Computed values

* breakup of surface-bound CH3CH(CH3)OH into surface-bound CH3CH(CH3)O and H fragments on (021)-oriented, Si-terminated C49 TiSi2 (crystal axes chosen so that a < c < b): harmonic transition-state theory on RPBE//rev-vdW-DF2 log10 of the forward rate constant in s⁻¹ at 200 °C 5.8, log10 of the forward rate constant in s⁻¹ at 300 °C 6.9, log10 of the forward rate constant in s⁻¹ at 400 °C 7.7, common logarithm of the rate constant of the back reaction in s⁻¹ per site, at 300 °C and unit coverages -2.1, log₁₀ of the surface reaction probability per collision from the gas phase at 300 °C -9.7